compound; space group; case; functional; remark; average energy required to remove all HBr [eV per molecule]
(C2H6SBr)2(TeBr6); P-1; species: HBr, start: crystal; r²SCAN+D4; the crystal is unstable; 0.37